* an N dangling bond (backed by three Ga) near the interface of Si3N4 on the polar faces of GaN, 0.8 Å into the GaN from interface 2, the N face, (000-1), of GaN against Si3N4, total charge 0, reaction: N-H + H′2 → N-H′ + HH′: DFT-HSE06 (remark: one path at one site in one model; an end point may not be fully relaxed; more than one step, with one saddle converged; not checked against measurements) reverse barrier 0.86 eV
* SiH₂CH₃ on Ni/Si-terminated NiSi(111): rev-vdW-DF2 net Bader charge on the adsorbate 0.13 e, work function change on adsorption (one adsorbate per 1.16 nm²) -0.18 eV, highest harmonic wavenumber of the adsorbate 3014 cm-1
* a-InGaZnO (In:Ga:Zn = 2:1:2), In atom (bonded to 5 O at 2.06 to 2.34 Å), sample 4, generated by quenching, no defect introduced: DFT-r2SCAN (remark: such values missed their lab check, which had only other elements; a learned potential made the glass) quadrupole coupling C_Q of ¹¹⁵In -190 MHz, field-gradient asymmetry η 0.44
* InGaZnO₄ (IGZO) (P2/m, monoclinic), complex formed by a substitutional Si impurity at the Ga site and a vacancy on the O sublattice, with an ordered cation distribution, O site with local environment 1 Ga + 3 In, mean neighbour distance 2.15 Å, net spin moment 1 μB when the charge is +2 and 0 μB when it is +1, in a metastable geometry when it is +1: HISS (remark: one charge is never the lowest (negative U); the pair isn't bound at some charges; this method missed its lab check) transition level above valence band (+2/+1) 3.34 eV, transition level below conduction band (+2/+1) 0.70 eV
* gas-phase reaction Al(N(CH3)2)2(dmap) → Al(CH3NCH2CH(CH3)O)(N(CH3)2)2 + CH3, dmap: 1-dimethylamino-2-propoxide: a collision-limit estimate on r2SCAN-D4//PBE0-D3(BJ) with Lindemann falloff (remark: not checked against measurements) log10 of an upper bound on the rate constant in s⁻¹ (300 °C, in 100 Pa of N2) -3.4
* the aqueous equilibrium [Cu(H2O)4]⁺ + C5H7NO4²⁻ ⇌ [Cu(C5H7NO4)(H2O)]⁻ + 3 H2O, ligand, in any protonation state: L-glutamate: PBE0-D3(BJ)/SMD//B3LYP-D4 with 12 explicit outer waters (remark: the same calculation in ωB97M-V/SMD missed its lab check; the method's mean absolute error on like measurements is 2.2 log units) log10 of the binding constant at 25 °C 9.4
* BH₃ adsorbed on silicon (100)-(2×1) with one OH and one H on every dimer, the OH groups lined up on the same side of the row, non-dissociative adsorption, θ = 0.85 nm⁻²: ωB97M-V//r2SCAN+rVV10 (remark: not checked against measurements) adsorption energy (against half a free B2H6 molecule) -0.17 eV
* rutile SnO2 (P42/mnm), W on Sn's site, charge +2: DFT-r2SCAN displacement of W from the lattice site 0.00 Å
* wurtzite GaN (P63mc), interstitial Ga, net spin 1 μB at charge +2 and 0 μB at charge +1: DFT-HSE06 (remark: one vibration describes it poorly; such barriers missed their lab check, and real ones can be far lower) classical capture barrier from the configuration-coordinate curves (electron capture at charge +2) 0.08 eV, Marcus capture barrier (electron capture at charge +2) 0.01 eV, classical capture barrier from the configuration-coordinate curves (hole capture at charge +1) 0.55 eV, Marcus capture barrier (hole capture at charge +1) 0.30 eV
* Ge(100)-(2×1), with one Cl on each dimer atom, etch step (*Ge)2GeCl2 + Cl(g) → (*Ge)GeCl3 + *Ge• (Cl• breaking the Ge-Ge back bond; once the site has reacted with 1 Cl2), 1.28 nm² cell: HSE06-D3(BJ)//r2SCAN+rVV10 with a ωB97M-V cluster correction (remark: not checked against measurements; includes the strain of a crowded layer; the path was followed in a higher electronic state; without the halogen atom's spin-orbit coupling) reaction energy (from the separated reactants to the product) -2.26 eV
* gaseous AuMe(CNMe)⁻, doublet, anion of: methyl(methyl isocyanide)gold: ωB97X-D3(BJ) zero-point energy 2.193 eV
* aqueous Hf–N bond scission via acid hydrolysis with H₃O⁺ in a Hf(OH)₃-NHHf(OH)₃ cluster representing the oxidized surface of hafnium nitride, hydrolysis reaction, 3 additional explicit waters, etchant concentration 1 mol/L: r2SCAN-D4/SMD//B3LYP-D4 (remark: this method missed its lab check; no saddle was found, so a constrained structure stands in for it; includes the metal's uptake of water; the metal may hold too few waters; forms with a further bridge, which can be much lower, were left out) Gibbs energy of the transition state relative to the separated reactants (Hf-N breaks, 25 °C) -116.2 kJ/mol
* the gas-phase reaction NH2F → NHF + H: PBE0-D3(BJ) (remark: not checked against measurements) bond dissociation enthalpy at 298 K 362.1 kJ/mol, reaction entropy at 298 K and 1 bar 116 J/(mol K)
* F on O's site in amorphous Ga-Zn oxide (Ga:Zn = 1:1), at an O site originally bonded to Ga at 1.83 Å, Ga at 1.88 Å, Zn at 1.99 Å, Fermi level at the conduction band minimum, against ½F2 and ½O2: DFT-HSE06 (remark: a learned potential made the glass; not checked against measurements; one site in one model) formation energy (charge +1) 0.33 eV
* bare Ru(0001) surface, (dimethylamino)dimethyl(octyl)silane adsorbed, 1.57 nm² surface unit cell: transition-state theory on rev-vdW-DF2//r2SCAN+rVV10 (remark: this method missed its lab check on desorption; crowded by its periodic images) Arrhenius activation energy of molecular desorption (250 °C) 1.95 eV, log10 of the rate constant of molecular desorption in s⁻¹ (150 °C) -1.7, log10 of the rate constant of molecular desorption in s⁻¹ (250 °C) 2.8, log10 of the rate constant of molecular desorption in s⁻¹ (350 °C) 5.8, log10 of the rate constant of molecular desorption in s⁻¹ (450 °C) 7.9
* RP-type layered perovskite Ba₃Hf₂O₇, (001) film biaxially strained by 0%, I4/mmm structure, indexed on the parent RP cell with a ≤ b, single domain, clamped at constant strain, 0 K: r2SCAN+rVV10 with PBEsol's Born charges and ε∞ (remark: not checked against measurements) permittivity between fields of ±1 MV/cm (normal to the film) 20.7, polarization induced by 1 MV/cm (normal to the film) 1.75 μC/cm², energy density stored at 1 MV/cm (normal to the film) 0.87 J/cm³
* the aqueous cleavage of the Si-O bond of Si(CH3)2(OH)-OSi(OH)3 (a cluster model of a low-k organosilicate) by water (helped by H3PO4), 3 further explicit waters, etchant at 1 mol/L, associative path: r2SCAN-D4/SMD//B3LYP-D4 (remark: this method missed its lab check; the change with temperature is unreliable) log10 of the Eyring rate per bond in s⁻¹ (80 °C, 1 mol/L of etchant) -3.5, log10 of the Eyring rate per bond in s⁻¹ (160 °C, 1 mol/L of etchant) -2.5
* thiophene adsorbed on bare TiN(100), non-dissociative adsorption, θ = 0.86 nm⁻²: rev-vdW-DF2 shortest bond from adsorbate C to surface Ti 2.28 Å
* the reaction cyclo[CH(O)CHCH2CH2CHCH]* → cyclo[CH(O)CHCH2CHCHCH]* + H* on Ir(111): optB88-vdW//rev-vdW-DF2 (remark: not checked against measurements) reaction energy (each species adsorbed separately) -0.64 eV
* cubic diamond (carbon), complex formed by substitutional B and substitutional Si, most stable geometry for each charge state: DFT-HSE06 change in formation energy at a hydrostatic volume change of -1.5% (charge +1, Fermi level at the valence band top) 439 meV, change in formation energy at a hydrostatic volume change of +1.5% (charge +1, Fermi level at the valence band top) -432 meV, change in formation energy at -2% biaxial strain in the (001) plane in the most favourable orientation (charge +1, Fermi level at the valence band top) 1106 meV, change in formation energy at +2% biaxial strain in the (001) plane in the most favourable orientation (charge +1, Fermi level at the valence band top) -817 meV, change in formation energy at -1% strain under uniaxial stress along [110] in the most favourable orientation (charge +1, Fermi level at the valence band top) 226 meV, change in formation energy at +1% strain under uniaxial stress along [110] in the most favourable orientation (charge +1, Fermi level at the valence band top) -248 meV
* cubic indium oxide, substitutional Ag impurity at the In site, charge 0, on the In site with 6 O at 2.13 to 2.23 Å, atom: O with 3 In at 2.06 to 2.13 Å and 1 Ag at 2.53 Å, 2.5 Å from the defect: DFT-r2SCAN Bader charge of O (ground state) -1.26 e, change in the Bader charge of O (from the perfect crystal) 0.03 e
* isolated neutral Na–Hg atom pair, lowest-lying state found, unrestricted orbitals: scalar-relativistic LDA (remark: unlike r2SCAN's) net number of unpaired spins (0.8 Å apart) 1, net number of unpaired spins (1.1 Å apart) 1
* Al₃O₃N (amorphous), reaction Al-O + H2O → Al-OH + H-O of one molecule with one Al-O bond, attack at Al bearing 2 O and 2 N, one 1.79 Å bond chosen as representative, leaving O attached to 3 Al with its other bonds 89° and 131° from it: rev-vdW-DF2 on r2SCAN+rVV10 geometries (remark: not checked against measurements; a learned potential made the glass; other bonds change too; the search is unsure in glasses with a metal) energy of the molecule beside the bond before it reacts (relative to the free gas and the empty glass) 1.35 eV
* amorphous In-Zn oxide (In:Zn = 2:1), H atom (of a hydroxyl; nearest O at 0.979 and 2.04 Å; its O has In at 2.19 Å (which has 5 O), In at 2.25 Å (6 O), In at 2.42 Å (6 O)) at an O vacancy holding two H (charge +2; as one H on metal and a hydroxyl; the missing O was bonded to 4 In; nearest metals In at 2.1 Å, In at 2.2 Å, In at 2.7 Å, In at 3.1 Å and In at 3.5 Å): LAK on r2SCAN geometries (remark: such values missed their lab check, which had only other elements; a learned potential made the glass) quadrupole coupling C_Q of ²H 0.254 MHz, field-gradient asymmetry η 0.09
* P₄Ru₆Sc (P6̄m2, hexagonal), r2SCAN-relaxed structure: PBEsol + Boltzmann transport with a constant mean free path (remark: not checked against measurements) transverse orbital magnetoresistance Δρ/ρ (averaged over three axes, with field times mean free path at 100 T nm) 1.4 %, transverse orbital magnetoresistance Δρ/ρ (averaged over three axes, with field times mean free path at 1000 T nm) 49 %, longitudinal orbital magnetoresistance Δρ/ρ (averaged over three axes, with field times mean free path at 100 T nm) 0.77 %, longitudinal orbital magnetoresistance Δρ/ρ (averaged over three axes, with field times mean free path at 1000 T nm) 25 %
* cleavage of the Si–C bond of Si(OH)₃–CH₃, a molecular model of a low-κ organosilicate dielectric, by a pair of HF molecules in water, 3 more waters included explicitly, 1 mol dm⁻³ etchant with its components already associated, proceeds associatively: ωB97M-V/SMD//B3LYP-D4 (remark: this method missed its lab check) Gibbs energy barrier at 25 °C (largest rise from the reactants or any minimum reached first) 167.6 kJ/mol, log10 of the Eyring rate per bond in s⁻¹ (25 °C, 1 mol/L of preassociated etchant) -16.6
* the gas-phase reaction TeH(tBu) → TeH + tBu: ωB97M(2)//PBE0-D3(BJ) (remark: spin-orbit coupling is treated only roughly) bond dissociation enthalpy at 298 K 207.7 kJ/mol
* gas-phase dissociative electron attachment e⁻ + Ga(allyl)2 → Ga(allyl)⁻ (rearranged) + allyl: CCSD(T)//ωB97X-D3(BJ) (remark: not checked against measurements) thermochemical threshold energy at 0 K 0.63 eV
* gas-phase dissociative ionization e⁻ + BMe3(OH2) → BMe3 + H2O⁺ + 2 e⁻: r2SCAN-D4//ωB97X-D3(BJ) (remark: not checked against measurements) thermochemical threshold energy at 0 K 12.42 eV
* body-centered cubic molybdenum: DFT-HSE06 (remark: not checked against measurements) product ρλ of resistivity and mean free path (constant mean free path) 6.77 ×10⁻¹⁶ Ω m²
* wurtzite aluminum nitride (P6₃mc, hexagonal), complex formed by a substitutional Zr impurity at the Al site and a vacancy on the N sublattice, most stable geometry for each charge state: DFT-HSE06 (remark: not checked against measurements) change in formation energy at a hydrostatic volume change of -1.5% (charge 0) 121 meV, change in formation energy at a hydrostatic volume change of +1.5% (charge 0) -125 meV, change in formation energy at -2% biaxial strain in the (001) plane (charge 0) 307 meV, change in formation energy at +2% biaxial strain in the (001) plane (charge 0) -357 meV, change in formation energy at -1% strain under uniaxial stress along [100] in the most favourable orientation (charge 0) 39 meV, change in formation energy at +1% strain under uniaxial stress along [100] in the most favourable orientation (charge 0) -101 meV
* amorphous In-Ga mixed oxide with a molar In-to-Ga ratio of 3:1, O atom (bonded to 3 In and 1 Ga at 1.83 to 2.38 Å), sample 2, generated by quenching, no defect introduced: HSE06 on r2SCAN geometries (remark: such values missed their lab check; a learned potential made the glass) quadrupole coupling C_Q of ¹⁷O -2.71 MHz